Computed values

Within GGA-PBEsol, the band of the torsion of OH bonded to Hf (one mode per cell) at the reacting site after the step Hf-O-H* + SiH3(NiPr2) → Hf-O-SiH3* + HNiPr2 (earlier: HfCl4 binds at O-H and loses Cl as HCl, then H2O replaces the grafted group's Cl with OH, releasing HCl (three times)) on hydroxylated (101) face of α-cristobalite SiO₂ with 4.9 OH nm⁻² present as single silanols (supercell cross-section 1.6 nm²) (remark: not checked against measurements; the product may have lower forms; less sure, as it couples to atoms that were held; rough, from few k-points) is found to have an IR intensity per cell summed over both in-plane directions of 11 km/mol.
The band of the antisymmetric deformation of CH3 bonded to Si (2 modes per cell) at the reacting site after the step SiH3CH3(g) → SiH2CH3* + H* (at the two atoms of one dimer (bare Si and bare Ge)) on bare Si(001) slab with the (2×1) reconstruction (supercell cross-section 2.4 nm²) was studied in r2SCAN+rVV10 (remark: not checked against measurements; this method's intensities are noisy on Si and Ge, and weak ones by twofold or more; the product may have lower forms), where its out-of-plane IR intensity per cell equals 4.7 km/mol.
The band of the rock of NH2 bonded to Si (3 modes per cell) at the reacting site before the step N-H* + HfCp(NMe2)3 → N-Hf(C5H5)(NMe2)2* + HNMe2 on β-Si3N4(0001) with 6.0 NH2 and 6.0 NH per nm² (1.5 nm² cell) was studied in r2SCAN+rVV10 (remark: not checked against measurements), where its out-of-plane IR intensity per cell equals 5.1 km/mol.